First-principles data

ωB97M-V/C-PCM//B3LYP-D4 run on Si–O cleavage by HF at SiF₂-O in the SiF₂O(SiH₂O) ring (strained-SiO₂ cluster model, aqueous), 3 additional explicit H₂O, etchant at 1 mol L⁻¹, associative reaction path (remark: this method missed its lab check; no saddle was found, so a constrained structure stands in for it) finished: Gibbs energy of the first transition state relative to the separated reactants (Si-O forms and 2 H transfers, 25 °C) = 33.7 kJ/mol
ωB97X-D3(BJ) run on gaseous AlH(AsH3)⁺, doublet, cation of: (arsine)hydridoaluminium finished: Hirshfeld charge on the Al atom = 0.59 e, Hirshfeld charge on the lone H on the central Al = -0.09 e, Hirshfeld charge on the arsine ligand = 0.51 e, Hirshfeld spin population on the Al atom = 0.78, Hirshfeld spin population on the lone H on the central Al = 0.11, Hirshfeld spin population on the arsine ligand = 0.11
HSE06-D3(BJ)//r²SCAN+rVV10 run on bulk LaF3 in P-3c1, etch reaction LaF3(s) + HBr(g) → LaF2Br(g) + HF(g) (remark: only r2SCAN+rVV10 has a lab check's verdict) finished: overall reaction energy per atom removed = 4.25 eV
DD-PBE0 on HSE06 geometries run on beta-Si3N4 in P63/m, Al on Si's site, charge 0, spin 1/2, about Cs symmetry, nucleus: Si with 4 N at 1.72 to 1.74 Å, 4.31 Å from the atom with the most spin, mean of 2 alike finished: net spin on the atom (in its Voronoi cell) = 0.000 electrons